formula  symmetry  case  functional  V/N [A^3/atom]
BiLuO₃  R-3  under 2 GPa pressure  optB88-vdW  15